compound & case & theory & remark & result \\
\hline
diamond cubic Si & $\mathrm{B_{Si}}$-$\mathrm{Si_{i}}$, total spin moment of 0 μB in the +1 charge state and 1 μB in the 0 charge state & r²SCAN & one charge is never the lowest (negative U); such energies were too low in their lab check & E$_{opt}$ (vertical), electron photoionization to the conduction band from charge 0 0.72 eV; vertical emission energy for radiative hole capture at charge state 0 0.05 eV \\
2H-AlN & $\mathrm{Si_{Al}}$-$\mathrm{V_{N}}$, spin-polarized, total moment 1 μB at charge state -1 and 0 μB at charge state -2, not the lowest-energy structure but a metastable one at charge state -2 & DD-r2SCAN & one charge is never the lowest (negative U); a lower electronic state was found; such values missed their lab check & E$_{opt}$ (vertical), electron photoionization to the conduction band from charge -2 1.40 eV; vertical emission energy for radiative hole capture at charge state -2 5.25 eV \\